Computed values

Sc2MnAl (space group P4/mmm) was studied in r2SCAN, where its elastic stiffness C11 equals 102 GPa, its elastic stiffness C12 equals 55.3 GPa, its elastic stiffness C13 equals 58.0 GPa, its elastic stiffness C33 equals 107 GPa, its elastic stiffness C44 equals 72.5 GPa and its elastic stiffness C66 equals 76.9 GPa.
Within r2SCAN, Ca2MgNi2 (space group Immm) is found to have an elastic stiffness C44 of 21.1 GPa, an elastic stiffness C55 of 33.9 GPa and an elastic stiffness C66 of 34.0 GPa.
C14H16AuS6 (space group P-1) was studied in r²SCAN+rVV10, where its elastic stiffness C45 equals 0.3 GPa, its elastic stiffness C46 equals -1.4 GPa and its elastic stiffness C56 equals -0.2 GPa.
Fe2Co2Al7 (space group C2/m) was studied in r2SCAN, where its elastic stiffness C11 equals 262 GPa, its elastic stiffness C12 equals 94.9 GPa, its elastic stiffness C13 equals 80.8 GPa, its elastic stiffness C22 equals 203 GPa, its elastic stiffness C23 equals 87.5 GPa and its elastic stiffness C33 equals 250 GPa.
Rb2SiS3 (space group C2/m) was studied in r²SCAN+rVV10, where its elastic stiffness C46 equals -1.4 GPa.
Ti5Co6In (space group Cmmm) was studied in r2SCAN, where its elastic stiffness C11 equals 294 GPa, its elastic stiffness C12 equals 89.6 GPa, its elastic stiffness C13 equals 101 GPa, its elastic stiffness C22 equals 288 GPa, its elastic stiffness C23 equals 103 GPa and its elastic stiffness C33 equals 276 GPa.
ScHfPd6 (space group P4/mmm) was studied in r2SCAN, where its elastic stiffness C11 equals 258 GPa, its elastic stiffness C12 equals 139 GPa, its elastic stiffness C13 equals 134 GPa, its elastic stiffness C33 equals 256 GPa, its elastic stiffness C44 equals 102 GPa and its elastic stiffness C66 equals 104 GPa.
KBeP (space group Pnma) was studied in r2SCAN, where its elastic stiffness C44 equals 15.9 GPa, its elastic stiffness C55 equals 19.8 GPa and its elastic stiffness C66 equals 6.7 GPa.
SrGaSbO5 (space group C2/c) was studied in r2SCAN (remark: elastically unstable), where its elastic stiffness C46 equals 33.9 GPa.
SrZn2InGa (space group Imm2) was studied in r2SCAN, where its elastic stiffness C11 equals 110 GPa, its elastic stiffness C12 equals 12.7 GPa, its elastic stiffness C13 equals 37.2 GPa, its elastic stiffness C22 equals 106 GPa, its elastic stiffness C23 equals 42.8 GPa and its elastic stiffness C33 equals 102 GPa.
Within r2SCAN, Ca2Ir2Sn (space group Immm) is found to have an elastic stiffness C44 of 21.5 GPa, an elastic stiffness C55 of 44.9 GPa and an elastic stiffness C66 of 47.5 GPa.
Within r²SCAN+rVV10, La2Cl5 (space group P2_1/m) is found to have an elastic stiffness C44 of 21.5 GPa, an elastic stiffness C55 of 19.3 GPa, an elastic stiffness C66 of 18.6 GPa, an elastic stiffness C15 of -1.1 GPa, an elastic stiffness C25 of -2.7 GPa and an elastic stiffness C35 of -10.7 GPa.
Within r2SCAN, PdSnF6 (space group P-31c) is found to have an elastic stiffness C11 of 58.0 GPa, an elastic stiffness C12 of 23.7 GPa, an elastic stiffness C13 of 35.6 GPa, an elastic stiffness C33 of 79.4 GPa, an elastic stiffness C44 of 40.4 GPa and an elastic stiffness C15 of -7.8 GPa.
La5Fe2Bi (space group Fmmm) was studied in r2SCAN, where its elastic stiffness C11 equals 57.0 GPa, its elastic stiffness C12 equals 24.3 GPa, its elastic stiffness C13 equals 34.3 GPa, its elastic stiffness C22 equals 89.1 GPa, its elastic stiffness C23 equals 28.9 GPa and its elastic stiffness C33 equals 43.9 GPa.
Y6PtAs2S3 (space group C2/m) was studied in r2SCAN, where its elastic stiffness C46 equals -9.4 GPa.
Pd2Pt3B2 (space group C2/m) was studied in r2SCAN, where its elastic stiffness C46 equals 15.7 GPa.
Within r2SCAN, YGaF6 (space group Fm-3m) is found to have an elastic stiffness C11 of 245 GPa, an elastic stiffness C12 of 24.0 GPa and an elastic stiffness C44 of 17.4 GPa.
Within r2SCAN, RuRhGaSn (space group F-43m) is found to have an elastic stiffness C11 of 307 GPa, an elastic stiffness C12 of 142 GPa and an elastic stiffness C44 of 49.6 GPa.
Within r2SCAN, Ti5AgZn6 (space group Immm) is found to have an elastic stiffness C11 of 155 GPa, an elastic stiffness C12 of 106 GPa, an elastic stiffness C13 of 80.4 GPa, an elastic stiffness C22 of 129 GPa, an elastic stiffness C23 of 98.2 GPa and an elastic stiffness C33 of 158 GPa.
SrCaZr2O6 (space group Cmmm) was studied in r2SCAN, where its elastic stiffness C44 equals 99.6 GPa, its elastic stiffness C55 equals 87.3 GPa and its elastic stiffness C66 equals 73.9 GPa.
Within r2SCAN, SrCaPd2Zn (space group Imm2) is found to have an elastic stiffness C44 of 20.3 GPa, an elastic stiffness C55 of 21.5 GPa and an elastic stiffness C66 of 36.4 GPa.
DyWO4Br (space group P-1) was studied in r2SCAN, where its elastic stiffness C45 equals 1.9 GPa, its elastic stiffness C46 equals 2.7 GPa and its elastic stiffness C56 equals 3.3 GPa.
Within r2SCAN, Hf2MnCo6 (space group Fmmm) is found to have an elastic stiffness C44 of 86.2 GPa, an elastic stiffness C55 of 60.7 GPa and an elastic stiffness C66 of 93.6 GPa.
Within r2SCAN, Sc6MgRh5 (space group Immm) is found to have an elastic stiffness C11 of 191 GPa, an elastic stiffness C12 of 97.0 GPa, an elastic stiffness C13 of 90.2 GPa, an elastic stiffness C22 of 188 GPa, an elastic stiffness C23 of 92.2 GPa and an elastic stiffness C33 of 198 GPa.